* cubic BN, Be_B-V_N pair, charge -1, spin 1/2, about Cs symmetry, nucleus: Be with 3 N at 1.67 to 1.70 Å, part of the defect, 2.48 Å from the atom with the most spin: DD-PBE0 on HSE06 geometries isotropic ⁹Be HFCC a_iso 3.28 MHz, ⁹Be anisotropic hyperfine parameter b (A∥ = a + 2b) -0.98 MHz, quadrupole interaction constant eQV_zz/h for ⁹Be 0.78 MHz, N↑ − N↓ in the atom's Voronoi cell 0.035 electrons